| Formula | Symmetry | Theory | Calculated VBM–CBM gap [eV] |
|---|---|---|---|
| Cd3Mg3S2Te4 | P3m1, No. 156 | DFT (LDA) | 0.28 |